{"compound": "Ag2Al(001) slab", "space_group": "C2/c, No. 15", "system": "slab thickness = 4.6 Å", "method": "r²SCAN", "remark": "doubtful", "density of states within about 0.2 eV of the Fermi energy [states/eV per atom]": 0.371}
{"compound": "LaRh4Sn6", "space_group": "I-42m", "method": "HSE06", "remark": "doubtful: it includes the strain energy of another functional's geometry", "ΔEf [eV per atom]": -0.78}
{"compound": "Zr2IrCo3", "space_group": "R-3m", "system": "Cu substituting for Ir, 1 in 4", "method": "LDA", "density of states within about 0.4 eV of the Fermi energy [states/eV per atom]": 1.326, "spin polarisation of the electronic states near the Fermi level [%]": -21.41, "total magnetic moment per cell [Bohr magnetons]": 6.606, "maximum spin magnetic moment on a single atom [Bohr magnetons]": 0.648}
{"compound": "Ta3Nb4C3N4", "space_group": "P3m1, No. 156", "method": "r²SCAN", "lattice parameter along the a axis [Å]": 2.992, "c [Å]": 20.06}
{"compound": "Hf2TiV2Se10", "space_group": "P-3m1, No. 164", "method": "PBEsol+DMFT", "max. long-lived d moment (PM state) [Bohr magnetons]": 1.149, "maximum equal-time d-shell moment [Bohr magnetons]": 2.066}
{"compound": "ThNiPb", "space_group": "F-43m", "system": "(110) surface, 13.9 Å film", "method": "r²SCAN+rVV10", "remark": "doubtful: the gap is so narrow that the bands may be crossed or inverted", "theoretical lowest direct band-gap energy E_dir [eV]": 0.208}
{"compound": "Pb3Zn2S5(010) slab", "space_group": "C2/m, No. 12", "system": "slab thickness = 8.2 Å", "method": "rev-vdW-DF2", "electron affinity [eV]": 3.68}
{"compound": "IrPdZnSn(100) slab", "space_group": "I-4m2, No. 119", "system": "slab thickness = 12.4 Å", "method": "HSE06", "remark": "doubtful: it includes the strain energy of another functional's geometry", "surface energy γ [J/m^2]": 1.23}
{"compound": "TaNi4P2(001) slab", "space_group": "P42/mnm, No. 136", "system": "slab thickness = 3.5 Å", "method": "r²SCAN", "mean NN distance [Å]": 2.297, "height difference between the highest and lowest nuclei in the film [Å]": 2.038, "minimum distance between any two atoms [Å]": 2.259}
{"compound": "Ta2NbW2Mo4", "space_group": "C2/m", "method": "r²SCAN", "remark": "doubtful: it includes the strain energy of another functional's geometry", "ΔEf [eV per atom]": -0.13}
{"compound": "Ta5VCN5", "space_group": "P3m1", "system": "neutral V vacancy, 48-atom cell, from the pure elements", "method": "PET-OMat-S (machine-learned potential)", "formation enthalpy [eV]": 3.16}
{"compound": "ordered Ta0.5Nb1.5MnIn", "space_group": "I4/mmm, No. 139", "method": "MACE-MPA-0 (machine-learned potential)", "Voigt–Reuss–Hill shear modulus [GPa]": 32.15, "modulus of elasticity (Hill average) [GPa]": 88.96, "maximum zone-centre phonon frequency ω_max of the modelled cell [cm⁻¹]": 254.8, "enthalpy of mixing ΔH_mix from the P4/mmm end members Nb2MnIn and Ta2MnIn [meV/atom]": -0.840, "Hill-averaged Poisson ratio": 0.384, "polycrystalline longitudinal elastic wave velocity vl [km/s]": 4.216}
{"compound": "Ti5Mo3", "space_group": "Pmm2, No. 25", "method": "r²SCAN", "lattice parameter along the a axis [Å]": 3.175, "b [Å]": 6.353, "c [Å]": 6.481}
{"compound": "CoTeBr", "space_group": "Cm", "system": "neutral Br vacancy, 36-atom cell", "method": "rVV10", "remark": "doubtful: it relaxed to a cell whose proportions differ from the given one's by over 8%", "theoretical highest occupied to lowest unoccupied eigenvalue gap [eV]": 0.157}
{"compound": "CoAu3Cu2Sn6(100) slab", "space_group": "C2/m, No. 12", "system": "slab thickness = 6.5 Å", "method": "PBEsol", "work function φ [eV]": 4.65}
{"compound": "ordered Sc0.25In0.5Al0.25N(100) slab", "space_group": "I-4, No. 82", "system": "slab thickness = 9.6 Å", "method": "PBEsol", "surface energy γ [J/m^2]": 2.82}